r2SCAN+U run on RbK₂CrO₄ (space group Fmm2, no. 42) finished: magnetic moment = 0.0 μB per atom
DFT (r2SCAN) run on Ag2InGa3 (space group R-3m) finished: volume = 19 Å³ per atom
r2SCAN+rVV10 shifted to the HSE06 gap run on CsGdS₂ (space group P6₃/mmc, no. 194) finished: refractive index at long wavelengths = 2.20, electronic permittivity = 4.84, refractive index at 589 nm = 2.31, birefringence at long wavelengths = 0.064, birefringence at 589 nm = 0.083, Abbe number = 14
DFT (r2SCAN) run on Ca₂Cu₄ZnGa₃ (space group P-4m2, no. 115) finished: nearest neighbours (Cu–Ga) = 2.42 Å, nearest neighbours (Cu–Zn) = 2.46 Å, nearest neighbours (Ca–Ga) = 3.21 Å
r2SCAN+rVV10 run on C₂₆H₂₄CoF₂N₈O₁₀ (space group P-1, no. 2) finished: magnetisation = 0.053 T
r2SCAN+U run on FeSn₃(PO₄)₆ (space group R3, no. 146) finished: shear modulus = 36.3 GPa, Young's modulus = 88.3 GPa, Poisson ratio = 0.21, density = 3.45 g/cm³, hydrostatic bulk modulus = 51.6 GPa, universal anisotropy index = 0.83
DFT (r2SCAN) run on CaRuF₆ (space group P312, no. 149) finished: energy above hull = 0.0 meV/atom, cohesive energy = 4.54 eV/atom, density = 3.65 g/cm³
DFT (r2SCAN) run on ordered YAs₀.₂P₀.₈ (space group Immm, no. 71) finished: resistivity times mean free path along worst axis = 105 ×10⁻¹⁶ Ω m²